Calculated properties

Formula; Space group; Case; Theory; Remark; Result
α-quartz O2Si; -; H-F pair (H(i)–F(O)), charge 0, C1 symmetry, atom: the defect's F, with 1 Si as neighbours; r2SCAN; -; "single-atom spring constant k_max along the stiffest direction with all other atoms clamped 35.4 eV/Å²; on-site IFC (intermediate axis, other atoms fixed) 4.10 eV/Å²; minimum principal value of the onsite force-constant tensor Φ_ii (all other atoms clamped) 3.64 eV/Å²"
amorphous In-Ga-Zn oxide (In:Ga:Zn = 1:3:6); -; "O atom (bonded to 1 Ga and 2 Zn; to 1 Ga and 3 Zn without the defect; 2.38 Å from the defect) at an O vacancy (charge 0; the missing O was bonded to 2 Ga and 2 Zn; nearest metals Ga at 1.4 Å, Ga at 1.6 Å, Zn at 2.1 Å, Zn at 2.5 Å and Zn at 3.3 Å)"; LAK on r2SCAN geometries; "such values missed their lab check; a learned potential made the glass"; C_Q (e²qQ/h) of ¹⁷O -1.86 MHz
TS1 for B–O bond cleavage in B(OH)2-OB(OH)2 (B2O3 cluster model) by aqueous HF2⁻; -; "3 further explicit waters, etchant at 1 mol/L, associative path; at this point: B-F forms and H transfer"; ωB97M-V/SMD//B3LYP-D4; -; "Wiberg bond order between the central B and the leaving O 0.82; IAO atomic charge at the B centre 0.93 e; IAO charge on the leaving O -0.76 e; Wiberg index for the partially formed B-F bond 0.28"
layered hexagonal (held flat) Zn0.67Mg0.33O with Ga on 12.5% of the cation sites and compensating vacancies on 6.25% of the cation sites; -; stress-free, one quasi-random Zn23Mg16Ga6O48 cell; PBEsol; not checked against measurements; total energy relative to the wurtzite structure 12.3 meV per formula unit
AgCa2Si3; #69; r2SCAN-optimized geometry with lattice parameters a < b < c; PBEsol; -; ballistic conductance per unit area across the (111) plane 0.127 ×10¹⁵ S/m²
NO adsorbed on Mo(110), with half a layer of O in threefold hollows (2×1); -; coverage 0.89 per nm², intact; vdW-DF2; a bond of the surface opens; min. d(N–Mo), adsorbate N to surface Mo 2.05 Å
amorphous In-Ga-Zn oxide (In:Ga:Zn = 4:1:1); -; "Zn atom (bonded to 5 O; 3.77 Å from the defect) at an O vacancy holding one H (charge -1; as H on metal; the missing O was bonded to 3 In and 1 Zn; nearest metals Ga at 1.7 Å, In at 1.7 Å, In at 2.5 Å, In at 2.9 Å and Zn at 3.2 Å)"; r2SCAN; "not checked against measurements; a learned potential made the glass; metals trap two of the electrons, and in HSE06 such forms are almost never as stable as charge +1; without the cell's charged background, about 0.2 eV higher per unit of positive charge; with the core hole its sign may differ"; "initial-state Zn 1s core-level binding energy shift relative to the Zn average in the defect-free film -0.28 eV; initial-state chemical shift of the Zn 1s XPS binding energy from the same atom's defect-free value -0.04 eV"
gas-phase ion-pair formation e⁻ + MoCl(OEt) → MoCl⁻ + OEt⁺ (rearranged) + e⁻; -; -; r2SCAN-D4//ωB97X-D3(BJ); "not checked against measurements; a ground state's spin is unsure"; thermochemical onset at 0 K 8.72 eV